First-principles data

| Crystal | Space group | System | Theory | Remark | Result |
|---|---|---|---|---|---|
| MoSn2 | I4/mmm | - | DFT-PBEsol | - | electronic density of states at the Fermi level N(E_F) 0.168 states/eV per atom; Fermi velocity averaged over the Fermi surface 3.186 10⁵ m/s; shear modulus (VRH average) 96.95 GPa; isotropic Young's modulus in the Voigt–Reuss–Hill (VRH) scheme 235.6 GPa; second-order elastic constant C11 233.6 GPa; second-order elastic constant C12 98.00 GPa |
| Sr2HfNbO6 | P4/mmm | at the lattice parameters of Ba2HfNbO6 | DFT-r2SCAN | - | electronic density of states at the Fermi level N(E_F) 0.275 states/eV per atom |
| MnCoF4 | Cmmm | -1.6% uniaxial strain along [100] | DFT-PBEsol | - | electronic density of states at the Fermi level N(E_F) 0.402 states/eV per atom; spin polarisation near the Fermi level 100 %; maximum spin magnetic moment on a single atom 4.476 μ_B; elastic strain energy 1.751 meV/atom; tension-positive uniaxial stress -2.249 GPa |
| TiTa | Cmmm | - | DFT-PBEsol | - | electronic density of states at the Fermi level N(E_F) 1.734 states/eV per atom; Fermi velocity averaged over the Fermi surface 3.696 10⁵ m/s |
| ordered Hf0.5Zr0.5Se2 | R-3m | (0001)-plane biaxial strain: +1% | DFT-PBEsol | - | electronic density of states at the Fermi level N(E_F) 0.296 states/eV per atom; elastic strain energy 2.997 meV/atom; avg. in-plane stress (+ = tension) 2.321 GPa |
| tetragonal BaNi2As2 | I4/mmm | at 4 GPa | DFT-PBEsol | - | electronic density of states at the Fermi level N(E_F) 0.737 states/eV per atom |
| TiVO4 | Cmmm | on the lattice of WVO4 | vdW-DF2 | - | electronic density of states at the Fermi level N(E_F) 0.423 states/eV per atom; spin polarisation near the Fermi level 100 %; maximum spin magnetic moment on a single atom 1.052 μ_B |
| Ti4Al2CN | P-3m1 | - | TPSS | - | electronic density of states at the Fermi level N(E_F) 0.492 states/eV per atom |
| BiGaSe2Te | R3m | - | PBE+D3(BJ) | - | electronic density of states at the Fermi level N(E_F) 0.084 states/eV per atom |
| Ba2TiNbO6 | P4/mmm | +2% uniaxial strain along [100], other dimensions held | vdW-DF-cx | - | electronic density of states at the Fermi level N(E_F) 0.208 states/eV per atom; elastic strain energy 5.364 meV/atom; tension-positive uniaxial stress 6.254 GPa |
| Cs2ZrF4Br2 | P4/mmm | +2% [001] uniaxial strain | DFT-PBE | doubtful | electronic density of states at the Fermi level N(E_F) 0.426 states/eV per atom |
| ThCr2Si2-type BaPd2As2 | I4/mmm | - | DFT-r2SCAN | - | electronic density of states at the Fermi level N(E_F) 0.415 states/eV per atom |